compound & space group & system & theory & remark & result \\
\hline
AlB₂N₃ & Fmm2 & - & LAK & - & me* 0.65 m0 \\
In3GaBi4 & Pmm2 & -1.2% biaxial strain in the (100) plane & GGA-PBEsol & - & lattice constant a 4.926 Å; length of lattice vector b 9.557 Å; c lattice constant 4.769 Å; density ρ 9.244 g/cc; mean distance to the closest neighbouring atom 3.057 Å; shortest center-to-vertex distance in the Bi coordination polyhedron 3.019 Å \\
Au3CuIn2 & P-6m2 & at 12 GPa & r²SCAN & - & DOS near EF (about ±0.2 eV) 0.171 states/eV per atom \\
Nb2AsP & Imm2 & +0.5% uniaxial strain along [100] & GGA-PBE & - & lattice constant a 3.402 Å; length of lattice vector b 3.426 Å; c lattice constant 11.59 Å; density ρ 7.172 g/cc; mean distance to the closest neighbouring atom 2.569 Å; shortest center-to-vertex distance in the As coordination polyhedron 2.617 Å \\
HgGa₂S₄ & Ama2 & - & GGA-PBEsol & - & directional harmonic mean hole mass ⟨1/mh*⟩⁻¹ 0.394 m0; total energy with respect to the I4̄-ordered phase 49.31 meV/atom \\
In6P5As & Cm & -1% uniaxial strain along [001] & GGA-PBE & - & calculated Eg 0.46 eV \\
TaN & I41md & -0.5% biaxial strain in the (110) plane & r²SCAN & - & out-of-plane strain ε⊥ for the (110) orientation 0.254 % \\
PtPd₂Cd & C2/m & - & PET-MAD-S 1.6 (machine-learned potential) & without LO-TO splitting & maximum zone-center phonon frequency (no LO-TO splitting) 206 cm^-1 \\
CuGe₃SSe₃ & R3m & - & GGA-PBE & - & DOS near EF (about ±0.2 eV) 0.450 states/eV per atom \\
Pb2SeTe & P4mm & -0.5% uniaxial strain along [001] & r²SCAN & - & lattice constant a 4.504 Å; c lattice constant 6.423 Å; density ρ 7.913 g/cc; mean distance to the closest neighbouring atom 3.030 Å; shortest center-to-vertex distance in the Te coordination polyhedron 3.138 Å; longest center-to-vertex distance in the Te coordination polyhedron 3.285 Å \\
NbTi₃C₂Si₂ & Pmm2 & biaxial ε∥ = +1%, (010) plane & GGA-PBE & - & DOS near EF (about ±0.2 eV) 0.677 states/eV per atom \\
PtNi3Al4 & P4/mmm & - & PET-OMat-S (machine-learned potential) & - & volume 12.7 Å³ per atom \\